Simulation summary

- hydroxylated monoclinic HfO2(-111), with 2.3 terminal OH and 2.3 bridging OH per nm², surface Hf atom (bonded to 6 O, and to O of the adsorbate; 1.9 Å below the adsorbate-free surface's top heavy atom) beside the adsorbed product of the step O-Hf(C5H5)(NMe2)2* + O3 → O-Hf(C5H5)(NMe2)(NMeCH2-OOOH)* (earlier: HfCp(NMe2)3 binds at O-H and loses NMe2 as HNMe2), coverage 0.76 per nm²: PBEsol ΔSCF on r²SCAN+rVV10 geometries (remark: its lab check passed, but had no case like this; the product may have lower forms; less sure for a transition metal in a compound) ΔBE(Hf 4f7/2) vs. the substrate peak 0.08 eV
- heavily thallium-doped germanium (Fd-3m, 3.12% of sites substituted, 1.4×10²¹ cm⁻³), non-SOC calculation, ordered array of neutral impurities, host at its undoped r2SCAN lattice constants, conduction band edge defined at L: LAK on r²SCAN geometries (remark: the same calculation in HSE06 missed its lab check) Burstein–Moss shift of the undoped host at the same hole concentration in the rigid-band approximation 0.877 eV, rigid-band optical mass of the undoped host at the same hole density 0.327 m0, bare plasma energy for the same number of holes in the rigid bands of the undoped host 2.40 eV
- W(110)/m-HfO2(010)/W(110) stack with 5.6 extra O atoms per nm², O atom (bonded to 3 W at 2.06 to 2.23 Å and 1 Hf at 2.06 Å; 1.2 Å outside the electrode's outer plane) in a stack: r2SCAN (remark: one small model of the interface) q_Bader(O) in the ground state -1.29 e
- tungsten diarsenide (C2/m), structure optimized with r2SCAN, axes chosen so that a > c > b: PBEsol average Fermi velocity 4.43 ×10⁵ m/s